First-principles data

[DFT-r2SCAN] PtPd8As2 (space group C2/m): shortest interatomic distance = 2.403 Å
[DFT-r2SCAN] LaPd₂Sn₂ (space group C2/m): shortest interatomic distance = 2.653 Å